Computed values

* Zn12HgMg3Te16 (I-4m2), (114) surface plane: DFT-r2SCAN surface energy per unit area 0.31 J/m2
* TiTaAlC (P-3m1), (01-11) surface: DFT-r2SCAN surface energy per unit area 2.45 J/m2
* chalcopyrite zinc germanium arsenide, (110) surface plane: r2SCAN+rVV10 surface energy per unit area 0.85 J/m2
* InAu5Cu2 (I4/mmm), (001) surface plane: DFT-r2SCAN surface energy per unit area 0.84 J/m2
* SnZrO4 (Cmmm), (310) surface plane: DFT-r2SCAN surface energy per unit area 1.46 J/m2
* RuBi24Sb7S48 (P1), (101) surface plane: r2SCAN+rVV10 surface energy per unit area 0.39 J/m2
* Co3Sc2Ge5 (Cmc21), (061) surface plane, nonmagnetic calculation: DFT-r2SCAN surface energy per unit area 1.43 J/m2
* GaIrLi2 (F-43m), (111) surface plane: DFT-r2SCAN surface energy per unit area 0.95 J/m2
* BaGa2O4 (barium gallate) (P21), (010) surface plane: DFT-r2SCAN surface energy per unit area 1.15 J/m2
* CuNbSi2 (P4/nmm), (113) surface plane: DFT-r2SCAN surface energy per unit area 2.10 J/m2
* Ta3RuS8 (Imm2), (010) surface plane: DFT-r2SCAN surface energy per unit area 0.05 J/m2
* Y3Al (Pm-3m), (221) surface: DFT-r2SCAN surface energy per unit area 1.06 J/m2
* AgPdTb2 (P4/mmm), (110) surface plane: DFT-r2SCAN surface energy per unit area 1.05 J/m2
* Cu14ZnIn (P4/mmm), (110) surface: DFT-r2SCAN surface energy per unit area 1.52 J/m2
* Zr4BN2 (Cmcm), (023) surface plane: DFT-r2SCAN surface energy per unit area 1.99 J/m2
* YMn2O5 (Pbam), (100) surface: r2SCAN+rVV10 surface energy per unit area 1.44 J/m2
* BiLaO3 (R3c), (01-12) surface plane: DFT-r2SCAN (remark: may be polar) surface energy per unit area 0.72 J/m2
* CrSr16Si7O32 (P1), (101) surface plane: DFT-r2SCAN surface energy per unit area 0.97 J/m2
* YAl7Si16O48 (P1), (010) surface plane: r2SCAN+rVV10 surface energy per unit area 0.12 J/m2
* Ta11AlN12 (R32), (10-10) surface plane: DFT-r2SCAN surface energy per unit area 2.71 J/m2
* Mo3NaS3 (P63/m), (31-40) surface plane: DFT-r2SCAN (remark: perhaps lowered by a distortion) surface energy per unit area 0.22 J/m2
* GaNb4C3 (P63/mmc), (20-21) surface plane: DFT-r2SCAN surface energy per unit area 2.40 J/m2
* farringtonite magnesium phosphate, (100) surface plane: DFT-r2SCAN surface energy per unit area 0.96 J/m2
* La2IrGa (P21/m), (100) surface: DFT-r2SCAN surface energy per unit area 0.80 J/m2
* Ag16Ge7O20(PO4) (P1), (111) surface: DFT-r2SCAN surface energy per unit area 0.67 J/m2
* Sc7Al8TaF48 (P-1), (01-1) surface: DFT-r2SCAN (remark: may be polar) surface energy per unit area 0.78 J/m2
* Zr2Si (dizirconium silicide) (I4/mcm), (103) surface plane: DFT-PBEsol surface energy per unit area 2.35 J/m2
* Rh5V2Ge (Pbam), (041) surface plane: DFT-r2SCAN surface energy per unit area 1.96 J/m2
* Y2Ir2Ge (C2/c), (001) surface: DFT-r2SCAN surface energy per unit area 1.44 J/m2
* Na2CaSnS4 (I-4), (101) surface: DFT-r2SCAN (remark: perhaps lowered by a distortion) surface energy per unit area 0.47 J/m2
* Fe4Si (I4/m), (231) surface plane: DFT-r2SCAN surface energy per unit area 2.24 J/m2
* LiCa3RuO6 (R-3c), (11-20) surface: DFT-r2SCAN surface energy per unit area 1.13 J/m2